Formula, Symmetry, System, Functional, Remark, Result
BaIn4Sb2, C2/m, "(010) surface, 10.2 Å film", r²SCAN, -, vacuum work function 3.8 eV
MnRu2RhGa2, C2/m, -, PBEsol, not the ground state, magnetic moment 0.5 μB per atom